Simulation summary

With r2SCAN+rVV10, we obtain for the band of the antisymmetric Ge-O stretch of OH bonded to Ge (one mode per cell) at the reacting site before the step Ge-O-H* + HfCl4 → Ge-O-HfCl3* + HCl (earlier: GeCl4 binds at O-H and loses Cl as HCl, then H2O replaces the grafted group's Cl with OH, releasing HCl (three times)) on hydroxylated α-cristobalite SiO2(101) (single silanols, 4.9 OH/nm²) (1.6 nm² cell) (remark: not checked against measurements) an IR intensity per cell with the field normal to the surface of 81 km/mol.

Calculations on the reaction Al-O + NH3 → Al-NH2 + H-O of one molecule with one Al-O bond in Al3O3N in the amorphous state (at one 1.98 Å bond picked for a low transition state, with the attacked Al bonded to 4 O and 1 N, and the leaving O to 3 Al at angles of 89° and 138° to the bond) with PBE0-D3(BJ) on r2SCAN+rVV10 geometries (remark: barely checked against measurements; a learned potential made the glass; other bonds change too; probably about 0.2 eV too low, to judge by coupled cluster on molecules; the search is unsure in glasses with a metal; the attacked bond doesn't fully break; a higher saddle may lie on the way) yield a reaction barrier measured from the free molecule and the empty glass of 0.79 eV.

Calculations on a Cl atom (bonded to W, and to Mo of the surface; one of 2 alike) of intact adsorbed WCl5 on uncovered (110) face of molybdenum (coverage 0.89 per nm²) with PBEsol ΔSCF on r2SCAN+rVV10 geometries (remark: not checked against measurements; at best metastable, as a reacted form is lower) yield a Cl 2p3/2 binding energy shift relative to Cl bonded to H in gas-phase HCl (work function of the adsorbate-free surface added) of -3.79 eV.

With HSE, we obtain for the Ga-La pair (Ga_Al–La_Al) in α-aluminum oxide (R-3c, #167) (charge +2, spin 1, about C1 symmetry, nucleus: O with 4 Al at 1.87 to 2.24 Å and 1 O at 2.11 Å, 7.3 Å from the atom with the most spin) a ¹⁷O isotropic hyperfine coupling constant of -28.3 MHz, a uniaxial hyperfine constant b of the oxygen-17 nucleus (A∥ = a + 2b) of -46.0 MHz, a nuclear quadrupole coupling constant of ¹⁷O of -9.41 MHz, an asymmetry parameter η of 0.35, a site spin magnetisation (Voronoi-cell integration) of 0.561 electrons and a spin-up minus spin-down s occupation in the atom's PAW sphere of 0.011 electrons.